gas-phase dissociation BMe2(dmae) → BMe2 + dmae, dmae: 2-dimethylaminoethoxo by PBE0-D3(BJ)//ωB97X-D3(BJ) (remark: not checked against measurements) → bond dissociation energy at 0 K 5.60 eV
monoclinic hafnia [No. 14], (Nb_{Hf} + Zr_{Hf}) complex, charge 0, spin 1/2, about C1 symmetry, nucleus: Hf with 7 O at 2.05 to 2.24 Å, 3.39 Å from the atom with the most spin by r2SCAN on HSE06 geometries → Voronoi spin population of the atom 0.007 electrons
ferroelectric Pca2_1 ZrO₂(111) film sandwiched between Ru(0001) electrodes under short-circuit conditions, 6 cation planes thick, hcp Ru strained to fit the film, abrupt single-domain model, polarization counted from cubic fluorite, with 1/2 O removed and 1/2 N added for each outermost cation at its top interface by PBEsol on r2SCAN+rVV10 geometries (remark: not checked against measurements) → Φ_Bn(P↑) − Φ_Bn(P↓), averaged over both interfaces -0.16 eV, energy of the up-polarized state relative to the down-polarized state -0.24 J m⁻²
α-In₂Se₃-type AlGaSe₂Te monolayer, atomic planes Se/Al/Te/Ga/Se from bottom to top, relaxed from a polar start, fourfold metal below and sixfold above by r2SCAN+rVV10 (remark: not checked against measurements; rough, as the gap is nearly or fully closed; the polar form is unstable; another form is lower than the polar one) → geometric thickness (between the outermost planes of atomic centers) 6.61 Å, z_X,mid − (z_M1 + z_M2)/2 0.361 Å, out-of-plane 2D polarization (positive upward) -11.89 pC/m, ΔV (vacuum above minus vacuum below) -1.343 V
clean Ru(0001), band of the symmetric stretch of H bonded to B and Ru (the lower in wavenumber of 2 such; one mode per cell) at the reacting site after the step BH3 → BH2* + H*, 1.0 nm² cell by rev-vdW-DF2 (remark: such values missed their lab check in r2SCAN+rVV10; the product may have lower forms) → harmonic normal-mode frequency 1840 cm^-1
the reaction SiH2I2* → SiH2I* + I* on Co/Si-terminated CoSi(100) precovered with 8.5 Cl per nm², 1.17 nm² cell by r2SCAN+rVV10//rev-vdW-DF2 (remark: not checked against measurements; the surface itself rearranges; it may split as it lands; the layer rearranges into a higher form than its reference, and a lower one may exist; the slab's lower magnetic state isn't used) → energy change of the surface reaction, each species adsorbed on its own 1.08 eV
amorphous indium-zinc oxide (1:2 In:Zn), O atom (bonded to 1 In and 3 Zn at 1.99 to 2.11 Å), defect-free, quenched sample 4 by LAK on r2SCAN geometries (remark: such values missed their lab check; a learned potential made the glass; the sign means little, as η is near 1) → C_Q(¹⁷O) 2.49 MHz
phosphosilicate glass with one P to eight Si (modelled as Si32P4O74), reaction P-O + CH3OH → P-OCH3 + H-O of one molecule with one P-O bond, at one 1.59 Å bond picked for a low product, with the attacked P bonded to 4 O, and the leaving O to 2 P at an angle of 132° to the bond by PBE0-D3(BJ) on r2SCAN+rVV10 geometries (remark: the glass is a bond-switching model) → calculated E_g(Γ) before the molecule arrives 7.79 eV, calculated reactant-state energy gap of the cell at the Gamma point (molecule alongside) 6.95 eV, calculated HOMO–LUMO gap of the product cell at Γ 7.51 eV
hexagonal gallium nitride, (Mn_{Ga} + Sc_{Ga}) complex, charge +2, spin 1, about Cs symmetry, nucleus: Sc with 4 N at 2.04 to 2.14 Å, part of the defect, 3.18 Å from the atom with the most spin by r2SCAN on HSE06 geometries (remark: not checked against measurements) → ⁴⁵Sc quadrupolar coupling constant C_Q -10.4 MHz
one Cr adatom on free-standing monolayer 1H-MoS₂ with two S vacancies, one per face at the closest possible separation, under 6% biaxial tensile strain by RPBE on r2SCAN+rVV10 geometries (remark: not checked against measurements; assumes that the spin changes freely; leaving the opening costs more) → energy barrier for passing through the monolayer from the landing site 1.48 eV
gaseous Pd(NH2)(acac), name: (acetylacetonato)(amido)palladium by B2GP-PLYP-D3(BJ)//ωB97X-D3(BJ) (remark: not checked against measurements) → adiabatic ionization potential 7.55 eV, vertical electron affinity (VEA) 1.00 eV, adiabatic electron affinity 1.51 eV
CH₃OH(a) → CH₃(a) + OH(a) on Rh(211) precovered with 9.4 × 10¹⁴ CO/cm², 1.07 nm² cell by optB88-vdW//rev-vdW-DF2 (remark: the same calculation in rev-vdW-DF2 missed its lab check on clean surfaces' barriers; the layer rearranges into a higher form than its reference, and a lower one may exist) → E_TS − E(separately adsorbed products) 1.60 eV
amorphous InGaZnO_x (In/Ga/Zn molar ratio 2/2/1), In atom (with a share of the trapped electrons; neighbours O at 2.07, 2.26, 2.37 and 2.56 Å; nearest metal In at 2.82 Å; 3.34 Å from the defect) at interstitial H (charge -1; as a hydroxyl; nearest metals In at 2.6 Å, Ga at 2.7 Å, In at 2.8 Å, Ga at 2.8 Å and In at 2.8 Å) by r2SCAN meta-GGA (remark: not checked against measurements; a learned potential made the glass; metals trap two of the electrons, and in HSE06 such forms are almost never as stable as charge +1; includes a lasting rearrangement of the glass; without the cell's charged background, about 0.2 eV higher per unit of positive charge; with the core hole its sign may differ) → initial-state In 1s binding energy relative to the average for indium in the defect-free film 0.13 eV, initial-state chemical shift of the In 1s XPS binding energy from the same atom's defect-free value 0.39 eV
low-density a-InGaZnO₄ (ρ = 5.53 g/cm³), O atom (neighbours Ga at 1.83 Å (which has 4 O), Zn at 1.91 Å (4 O), Zn at 1.97 Å (4 O); 2.53 Å from the defect) at an O vacancy (charge 0; the missing O was bonded to 2 In and 2 Zn; nearest metals In at 1.6 Å, In at 1.9 Å, Zn at 2.4 Å, Zn at 3.1 Å and Ga at 3.6 Å), 1 eV broadening, energy scale calibrated to ZnO's measured peak by LAK with a full core hole on r2SCAN geometries (remark: not checked against measurements; a learned potential made the glass) → O K-edge XANES peak height (absolute cross section, peak 1 of 2) 1.32 Mb, σ_abs at O K-edge peak 2 of 2 0.41 Mb
Al3 Ni2 [No. 164], unsupported 1.2-nm-thick nanosheet with (112̄0) faces, made, 6 atomic layers by PBEsol on rescaled r2SCAN geometries (remark: this method missed its lab check on elements' work functions) → work function Φ 4.78 eV
Pt [Fm-3m], Re migration by the vacancy mechanism, path: the lowest for long-range travel, on Pt's site, paired with a vacancy of Pt by RPBE → barrier height for migration 2.49 eV